Simulation summary

At the r2SCAN+rVV10 level, a t-HfO₂ (001) slab in vacuum (P42/nmc, 6 cation layers) (orientation given for a 3.6 × 3.6 × 5.2 Å bulk cell, each surface with 2 NH in place of 2 O per 25 Å²) (remark: not checked against measurements; it may have no barrier to the lower form; only metastable) shows an average Bader charge on the cations of cation plane 1, counting inwards from the surface (mean of the two sides) of 2.52 e, an average Bader charge on the cations of cation plane 2, counting inwards from the surface (mean of the two sides) of 2.66 e and an average Bader charge on the cations of cation plane 3, counting inwards from the surface (mean of the two sides) of 2.67 e.
According to r2SCAN+rVV10, an antipolar o-ZrO₂ (001) film (Pbca, freestanding, 6 cation layers thick) (indexed with a = 10.1 Å, b = 5.3 Å, c = 5.1 Å, coverage of 2 H₂O per 53 Å² on each surface) (remark: not checked against measurements) has an average Bader charge on the cations of cation plane 1, counting inwards from the surface (mean of the two sides) of 2.66 e, an average Bader charge on the cations of cation plane 2, counting inwards from the surface (mean of the two sides) of 2.68 e and an average Bader charge on the cations of cation plane 3, counting inwards from the surface (mean of the two sides) of 2.68 e.
At the r2SCAN+rVV10 level, an isolated slab with 6 metal-atom layers built from bulk ferroelectric Pca21 Hf₀.₅Zr₀.₅O₂ in the (001) orientation (polar axis along c, alternating Hf and Zr planes, 1 OH⁻ adsorbed on the positive surface and 1 H⁺ on the negative surface per 26 Å² cell) (remark: not checked against measurements) shows an average Bader charge on the cations of cation plane 1, counting from the surface with positive polarization charge of 2.63 e, an average Bader charge on the cations of cation plane 2, counting from the surface with positive polarization charge of 2.67 e, an average Bader charge on the cations of cation plane 3, counting from the surface with positive polarization charge of 2.67 e, an average Bader charge on the cations of cation plane 4, counting from the surface with positive polarization charge of 2.67 e, an average Bader charge on the cations of cation plane 5, counting from the surface with positive polarization charge of 2.67 e and an average Bader charge on the cations of cation plane 6, counting from the surface with positive polarization charge of 2.62 e.
According to r2SCAN+rVV10, a free-standing (110) film of 4 cation layers cut from rutile (P42/mnm) TiO2 (2×1 cell, with 4 H2O taken up on each face per 38 Å² cell) (remark: not checked against measurements) has an average Bader charge on the cations of cation plane 1, counting inwards from the surface (mean of the two sides) of 2.36 e and an average Bader charge on the cations of cation plane 2, counting inwards from the surface (mean of the two sides) of 2.36 e.